{"compound": "diamond cubic Si", "space_group": "Fd-3m", "system": "Al on Si's site next to interstitial Cr, charge +1, spin 2, about Cs symmetry, nucleus: Cr with 1 Al at 2.48 Å and 9 Si at 2.53 to 2.83 Å, part of the defect and with the most spin", "method": "DD-PBE0 on HSE06 geometries", "remark": "transition-metal guests' couplings missed their lab check; the orbital term is left out, and may be large", "isotropic component of the chromium-53 hyperfine tensor [MHz]": 15.7, "⁵³Cr dipolar hyperfine coupling A_dip (A∥ = A_iso + 2A_dip) [MHz]": -2.81}
{"compound": "bixbyite indium oxide", "space_group": "Ia-3", "system": "Cr on the In site, charge 0, spin 3/2, on the In site with 6 O at a mean 2.18 Å, about S6 symmetry, nucleus: Cr with 6 O at 2.05 Å, part of the defect and with the most spin", "method": "HSE", "remark": "transition-metal guests' couplings missed their lab check; the orbital term is left out, and may be large", "isotropic component of the chromium-53 hyperfine tensor [MHz]": 29.3, "⁵³Cr dipolar hyperfine coupling A_dip (A∥ = A_iso + 2A_dip) [MHz]": -1.61}